DFT results

Task: estimate the rev-vdW-DF2 result for TiPt3S3Te3Se2 (space group Cm).
Answer: volume 22 Å³/atom

Task: estimate the SOGGA result for Li4V4Os4SnPb3 (space group P-43m) (remark: doubtful: the gap is so narrow that the bands may be crossed or inverted).
Answer: theoretical band gap 0.1 eV

Task: estimate the DD-r2SCANH result for Cs<sub>2</sub>KMoCl<sub>6</sub> (space group Fm-3m).
Answer: theoretical band gap 6.0 eV

Task: estimate the r²SCAN result for Ge substituting for Si in CaRh2Si2 (space group I4/mmm) (1 in 10).
Answer: density of states within about 0.4 eV of the Fermi level 0.328 states/eV per atom

Task: estimate the PBEsol result for I<sub>Te</sub> in Cu<sub>4</sub>MnTe<sub>4</sub> (space group I-42m) (on 1 of 16 sublattice sites).
Answer: density of states within about 0.4 eV of the Fermi level 0.402 states/eV per atom, spin polarisation near the Fermi level 42.10 %, net spin moment of the cell 13.47 μB and largest spin moment on one atom 3.724 μB

Task: estimate the HSEsol+SOC result for the (100) surface of CsHIF7 (space group P-1) (10.2 Å film).
Answer: theoretical band gap 5.8 eV

Task: estimate the HSE06 result for LiNaPb<sub>2</sub>Cl<sub>6</sub> (space group R3).
Answer: theoretical band gap 4.8 eV

Q: What does HSE06 give for LiAuC<sub>2</sub>(11-20) (space group P-6m2) (9.4 Å slab)?
A: The ionization energy is 6.7 eV.

Task: estimate the OFR2 result for Re<sub>Ta</sub> in D022 tantalum trialuminide (space group I4/mmm) (on 1 of 9 sublattice sites) (remark: doubtful: it includes the strain energy of another functional's geometry).
Answer: substitution energy 0.9 eV

Q: What does r2SCAN+D3(BJ) give for digallium pentatelluride (space group Cmc2<sub>1</sub>) (remark: doubtful)?
A: The hole mass (harmonic mean over directions) is 0.488 m_e.

Task: estimate the GFN1-xTB (tight binding) result for In<sub>W</sub> in TiW<sub>2</sub>NbSe<sub>8</sub> (space group P-6m2) (12.5% In doping) (remark: doubtful: it relaxed to a cell whose proportions differ from the given one's by over 8%).
Answer: density of states within about 0.4 eV of the Fermi level 0.709 states/eV per atom

Q: What does r²SCAN give for neutral Ge<sub>i</sub> in Ca<sub>3</sub>In<sub>4</sub>Ge<sub>2</sub> (space group P31m) (27-atom simulation cell)?
A: The largest shift of a host atom is 1.113 Å.

Q: What does HSE06 give for RbSrCl₂Br(101) (space group P4/mbm) (9.4 Å thick film)?
A: The theoretical smallest direct gap is 5.405 eV.

Task: estimate the r2SCAN0 result for PtGeSe (space group Pca21).
Answer: theoretical band gap 1.8 eV

Q: What does r²SCAN give for LaYAl<sub>2</sub>O<sub>6</sub> (space group Imm2)?
A: The density is 5.954 g/cm³, the mean distance to the nearest neighbour is 1.983 Å, the lattice constant a is 5.297 Å, the lattice constant b is 7.481 Å, the lattice constant c is 5.318 Å and the mean distance from La to its 12 nearest neighbours is 2.664 Å.

Task: estimate the PBEsol result for Pt<sub>Ti</sub> (site 3 of 4) in TiVO<sub>3</sub> (space group P1) (on 1 of 8 sublattice sites) (remark: not the ground state; doubtful: two programs disagree under PBEsol).
Answer: net spin moment of the cell 8.988 μB

Task: estimate the r2SCAN+D3(BJ) result for Mo3Ru5 (space group P-6m2).
Answer: volume 14 Å³/atom

Task: estimate the r²SCAN result for Mg<sub>4</sub>SiGeO<sub>8</sub> (space group Pmc2<sub>1</sub>).
Answer: hole mass (harmonic mean over directions) 2.181 m_e and energy of mixing from Mg2SiO4 and Mg2GeO4 in the Pnma structure 3.654 meV/atom

Task: estimate the PBEsol result for Hf<sub>3</sub>TaRh<sub>2</sub>(110) (space group P4/mmm) (4.6 Å slab).
Answer: surface energy 1.9 J/m2

Task: estimate the r2SCAN+SOC result for a neutral La-on-Rh antisite (site 2 of 3) in La2Rh4AgSb3 (space group P-4m2) (30-atom cell, from the pure elements) (remark: doubtful: it includes the strain energy of another functional's geometry).
Answer: defect formation energy 1.7 eV

Task: estimate the PET-OMAD-S (machine-learned potential) result for Zn<sub>In</sub> in Rh<sub>3</sub>In (space group I4/mmm) (on 1 of 8 sublattice sites).
Answer: substitution energy 0.1 eV

Task: estimate the r²SCAN result for Ga<sub>Sn</sub> in LaPt<sub>3</sub>Sn (space group P2) (on 1 of 6 sublattice sites).
Answer: lattice constant a 4.175 Å, lattice constant b 6.065 Å, lattice constant c 4.179 Å, mean distance from the doped site to its 5 nearest neighbours 2.526 Å and change in volume per atom -1.324 %

Q: What does PBEsol give for monoclinic wolframite-type copper tungstate(010) (16.6 Å slab) (remark: not the ground state; doubtful: two programs disagree under PBEsol)?
A: The surface energy is 0.9 J/m2.

Q: What does BLYP+D3 give for NaLi<sub>3</sub>O<sub>4</sub> (space group C2/m) (remark: doubtful: it includes the strain energy of another functional's geometry)?
A: The energy of formation is -1.7 eV/atom.